Computed values

With optPBE-vdW, we obtain for Mo3S2Te4 [P3m1] (at 1.5 GPa) a volume of 23.5 Å³ per atom. Calculations on Sc5SiS4 [I4/m, tetragonal] with BLYP yield a volume of 19.2 Å³ per atom. With PET-OMAD-S+D3(BJ) (machine-learned potential), we obtain for BiI2 [C2/m] a volume of 36.3 Å³ per atom. With r2SCAN, we obtain for Ba2PbS3 [P-3m1, trigonal] a volume of 30.9 Å³ per atom.